Computed values

compound; system; functional; remark; result
bare, unpassivated (-111) surface of the monoclinic polymorph of ZrO2; "O atom (bonded to C, and to Zr of the surface; O-C 1.17 Å, O-surface Zr 2.44 Å; one of 2 alike) of intact adsorbed Mo(CO)6, coverage 0.75 per nm²"; r2SCAN ΔSCF on r2SCAN+rVV10 geometries; its lab check passed, but had no case like this; "O 1s XPS peak position on a binding-energy scale zeroed at the adsorbate-free surface's vacuum level and calibrated with one measured line 537.97 eV; O 1s chemical shift referenced to the substrate's own O 1s line 2.82 eV; O 1s XPS shift due to initial-state effects, measured from the substrate's own peak 2.15 eV; core-hole screening contribution to the O 1s BE shift relative to the substrate signal 0.67 eV"
SiO2 (amorphous, 4.1 surface OH per nm²); "O atom (in a molecule with no bond to the surface; bonded to C; one of 6 alike) of intact adsorbed Mo(CO)6, coverage 0.69 per nm²"; PBEsol ΔSCF on r2SCAN+rVV10 geometries; "its lab check passed, but had no case like this; one small patch, and a learned potential made the glass; the surface is metastable, as it has a lower form"; "O 1s XPS peak position on a binding-energy scale zeroed at the adsorbate-free surface's vacuum level and calibrated with one measured line 539.16 eV; O 1s chemical shift referenced to the substrate's own O 1s line 1.00 eV"
NH2/H-terminated Si(100)-(2×1) (one of each per dimer, all NH2 on the same side of the dimer row); O atom (bonded to 2 Si of the surface) of reacted H2O2 (split into H2O (with no bond to the surface) and O (on Si)), coverage 0.85 per nm²; r2SCAN ΔSCF on r2SCAN+rVV10 geometries; other products may be lower; O 1s XPS peak position on a binding-energy scale zeroed at the adsorbate-free surface's vacuum level and calibrated with one measured line 535.52 eV
amorphous Si3N4 with NH2 and NH surface densities of 4.3 and 4.3 nm⁻², respectively; "O atom (in a molecule with no bond to the surface; bonded to H and C; donating an H bond to N) of intact adsorbed HCOOH, coverage 0.86 per nm²"; HSE06 ΔSCF on r2SCAN+rVV10 geometries; "its lab check passed, but had no case like this; one small patch, and a learned potential made the glass; the surface is metastable, as it has a lower form"; O 1s XPS peak position on a binding-energy scale zeroed at the adsorbate-free surface's vacuum level and calibrated with one measured line 537.02 eV